DFT results

When Ge on Al's site next to Ti on Al's site in wurtzite AlN (P63mc) (charge -1, spin 1/2, about Cs symmetry, nucleus: Al with 4 N at 1.83 to 1.91 Å, 3.29 Å from the atom with the most spin, mean of 2 alike) is calculated with DFT-HSE06 (remark: the isotropic part lacks core polarization), the smallest-magnitude principal component of A(²⁷Al) is 7.14 MHz, the intermediate-magnitude principal value of the ²⁷Al hyperfine tensor is 7.80 MHz and the aluminum-27 A-tensor principal value with the largest magnitude is 9.74 MHz.

When the F–Mg complex (F$_{O}$–Mg$_{Al}$) in corundum (Al$_{2}$O$_{3}$) (charge +1, spin 1/2, about C1 symmetry, nucleus: Al with 6 O at 1.85 to 1.95 Å, 1.94 Å from the atom with the most spin) is calculated with DFT-HSE06 (remark: HSE06, which gave the structure, may spread the hole too far; the isotropic part lacks core polarization), the smallest-magnitude principal component of A(²⁷Al) is -12.9 MHz, the intermediate-magnitude principal value of the ²⁷Al hyperfine tensor is -15.7 MHz and the aluminum-27 A-tensor principal value with the largest magnitude is -15.8 MHz.